DFT results

r2SCAN meta-GGA run on EuYIn2 (P4/mmm) finished: net spin moment = 0.00 μ_B/atom
r2SCAN meta-GGA run on Y3AgGa (Cmcm) finished: net spin moment = 0.00 μ_B/atom
r2SCAN meta-GGA run on Mn3B4 (Immm) finished: net spin moment = 1.00 μ_B/atom
r2SCAN meta-GGA run on La5Zn2Ge (I4/mcm) finished: net spin moment = 0.08 μ_B/atom